Computed values

We ran phonons alone in PBEsol, at 300 K on NdMg3 in Fm-3m and found that its mean free path of electrons at 300 K is 8.1 nm.

We ran phonons alone in PBEsol, at 300 K on ScTa4C4 in #87 and found that its mean free path of electrons at 300 K is 17.8 nm.

We ran phonons alone in PBEsol, at 300 K on TiSn2 in Fddd and found that its mean free path of electrons at 300 K is 3.5 nm.

We ran phonons alone in PBEsol, at 300 K on D022 VNi3 and found that its mean free path of electrons at 300 K is 9.3 nm.

When La3V2N6 in #139 is calculated with phonons alone in PBEsol, at 300 K, the mean free path of electrons at 300 K is 4.5 nm.

When TiVP in Pnma is calculated with phonons alone in r²SCAN, at 300 K, the mean free path of electrons at 300 K is 7.1 nm and the phonon-limited resistivity at 300 K is 34.00 μΩ cm.

We ran phonons alone in PBEsol, at 300 K on Y4Al2O in #139 and found that its mean free path of electrons at 300 K is 4.2 nm.

We ran phonons alone in PBEsol, at 300 K on Zr2CBi in #194 and found that its mean free path of electrons at 300 K is 7.5 nm.

When Ti6ON2 in #162 is calculated with phonons alone in PBEsol, at 300 K, the mean free path of electrons at 300 K is 2.4 nm.

We ran the Boltzmann equation for a metal (on r²SCAN's electron-phonon coupling, with PBEsol's spin-orbit correction) on Ta5Ga3 in #140 and found that its mean free path of electrons at 300 K is 3.2 nm, its phonon-limited resistivity at 300 K is 56.24 μΩ cm, its resistivity at 300 K of a square wire 8 nm wide in r2SCAN, with any correction for spin-orbit coupling is 67.2 μΩ cm, its Drude lifetime of the electrons at 300 K in r2SCAN, with any correction for spin-orbit coupling is 7.5 fs, its ratio of the highest to the lowest resistivity by direction in r2SCAN, with any correction for spin-orbit coupling is 1.33 and its phonon-limited resistivity at 300 K along the best direction in r2SCAN, with any correction for spin-orbit coupling is 51.57 μΩ cm.

When Th2AsN2 in #164 is calculated with phonons alone in PBEsol, at 300 K, the mean free path of electrons at 300 K is 2.2 nm.

We ran the Boltzmann equation for a metal (on r²SCAN's electron-phonon coupling, with PBEsol's spin-orbit correction) on Ta3Sb in Pm-3n and found that its mean free path of electrons at 300 K is 5.0 nm, its phonon-limited resistivity at 300 K is 100.42 μΩ cm, its resistivity at 300 K of a square wire 8 nm wide in r2SCAN, with any correction for spin-orbit coupling is 135.0 μΩ cm, its Drude lifetime of the electrons at 300 K in r2SCAN, with any correction for spin-orbit coupling is 14.1 fs, its ratio of the highest to the lowest resistivity by direction in r2SCAN, with any correction for spin-orbit coupling is 1.00 and its phonon-limited resistivity at 300 K along the best direction in r2SCAN, with any correction for spin-orbit coupling is 100.42 μΩ cm.

We ran phonons alone in PBEsol, at 300 K on Pd7ZnP2 in #139 and found that its mean free path of electrons at 300 K is 10.5 nm.

When V8Rh in #148 is calculated with phonons alone in PBEsol, at 300 K, the mean free path of electrons at 300 K is 4.0 nm.

We ran phonons alone in PBEsol, at 300 K on TiNb3C4 in #65 and found that its mean free path of electrons at 300 K is 5.0 nm.

When La3Se4 in I-43d is calculated with phonons alone in r²SCAN, at 300 K, the mean free path of electrons at 300 K is 0.9 nm and the phonon-limited resistivity at 300 K is 355.24 μΩ cm. When La3Se4 (I-43d) is measured, the resistivity is 360 μΩ cm (cubic, 300 K).

When Y2Cu2In in P4/mbm is calculated with phonons alone in r²SCAN, at 300 K, the mean free path of electrons at 300 K is 3.49 nm and the phonon-limited resistivity at 300 K in r2SCAN, with any correction for spin-orbit coupling is 43.04 μΩ cm.

We ran phonons alone in PBEsol, at 300 K on Y2MgAg3 in P-3m1 and found that its mean free path of electrons at 300 K is 2.8 nm.

When ZrPt8 in #139 is calculated with the Boltzmann equation for a metal (on r²SCAN's electron-phonon coupling, with PBEsol's spin-orbit correction), the mean free path of electrons at 300 K is 6.0 nm, the phonon-limited resistivity at 300 K is 18.63 μΩ cm, the resistivity at 300 K of a square wire 8 nm wide in r2SCAN, with any correction for spin-orbit coupling is 25.7 μΩ cm, the Drude lifetime of the electrons at 300 K in r2SCAN, with any correction for spin-orbit coupling is 12.2 fs, the ratio of the highest to the lowest resistivity by direction in r2SCAN, with any correction for spin-orbit coupling is 1.21 and the phonon-limited resistivity at 300 K along the best direction in r2SCAN, with any correction for spin-orbit coupling is 16.46 μΩ cm.

We ran phonons alone in PBEsol, at 300 K on Ca2Er3Te6 in #12 and found that its mean free path of electrons at 300 K is 11.8 nm.

We ran phonons alone in r²SCAN, at 300 K on Ru4Rh5 in #139 and found that its mean free path of electrons at 300 K is 6.5 nm and its phonon-limited resistivity at 300 K is 13.27 μΩ cm.

When LaTe3 in #63 is calculated with phonons alone in PBEsol, at 300 K, the mean free path of electrons at 300 K is 6.6 nm.

When Li2PdH2 in #139 is calculated with phonons alone in PBEsol, at 300 K, the mean free path of electrons at 300 K is 34.2 nm.

When Sc5Pd4Si6 in #71 is calculated with phonons alone in PBEsol, at 300 K, the mean free path of electrons at 300 K is 7.5 nm.

We ran phonons alone in PBEsol, at 300 K on Zr2TlC MAX phase and found that its mean free path of electrons at 300 K is 16.0 nm.

We ran phonons alone in PBEsol, at 300 K on Li5MgIn2 in #166 and found that its mean free path of electrons at 300 K is 10.6 nm.

When HfZr5Si4 in P4/m is calculated with the Boltzmann equation for a metal (on r²SCAN's electron-phonon coupling, with PBEsol's spin-orbit correction), the mean free path of electrons at 300 K is 4.51 nm, the phonon-limited resistivity at 300 K in r2SCAN, with any correction for spin-orbit coupling is 37.25 μΩ cm, the resistivity at 300 K of a square wire 8 nm wide in r2SCAN, with any correction for spin-orbit coupling is 44.5 μΩ cm, the Drude lifetime of the electrons at 300 K in r2SCAN, with any correction for spin-orbit coupling is 11.6 fs, the ratio of the highest to the lowest resistivity by direction in r2SCAN, with any correction for spin-orbit coupling is 1.31 and the phonon-limited resistivity at 300 K along the best direction in r2SCAN, with any correction for spin-orbit coupling is 31.34 μΩ cm.

When NiPt3Si4 in #11 is calculated with phonons alone in r²SCAN, at 300 K, the mean free path of electrons at 300 K is 7.9 nm.

We ran phonons alone in PBEsol, at 300 K on Er2Ru3Si5 in Ibam and found that its mean free path of electrons at 300 K is 4.1 nm.

We ran the Boltzmann equation for a metal (on r²SCAN's electron-phonon coupling, with PBEsol's spin-orbit correction) on Hf3N in R-3c and found that its mean free path of electrons at 300 K is 2.4 nm, its phonon-limited resistivity at 300 K is 78.73 μΩ cm, its resistivity at 300 K of a square wire 8 nm wide in r2SCAN, with any correction for spin-orbit coupling is 62.8 μΩ cm, its Drude lifetime of the electrons at 300 K in r2SCAN, with any correction for spin-orbit coupling is 7.6 fs, its ratio of the highest to the lowest resistivity by direction in r2SCAN, with any correction for spin-orbit coupling is 2.09 and its phonon-limited resistivity at 300 K along the best direction in r2SCAN, with any correction for spin-orbit coupling is 51.32 μΩ cm.

When L12 YIn3 is calculated with phonons alone in PBEsol, at 300 K, the mean free path of electrons at 300 K is 9.6 nm.

When tetragonal WSi2 in #139 is calculated with the Boltzmann equation for a metal (on r²SCAN's electron-phonon coupling, with PBEsol's spin-orbit correction), the mean free path of electrons at 300 K is 48.3 nm, the phonon-limited resistivity at 300 K is 11.38 μΩ cm, the resistivity at 300 K of a square wire 8 nm wide in r2SCAN, with any correction for spin-orbit coupling is 30.2 μΩ cm, the Drude lifetime of the electrons at 300 K in r2SCAN, with any correction for spin-orbit coupling is 61.4 fs, the ratio of the highest to the lowest resistivity by direction in r2SCAN, with any correction for spin-orbit coupling is 1.48 and the phonon-limited resistivity at 300 K along the best direction in r2SCAN, with any correction for spin-orbit coupling is 8.92 μΩ cm. Experimentally, WSi2 (I4/mmm) has a resistivity of 12 μΩ cm (MoSi2-type, C11b).